First-principles data

## LaCuO3 (R-3c), element: Cu
PBEsol+U+V (U and V by linear response) results
band gap by PBEsol+U+V: 0.84 eV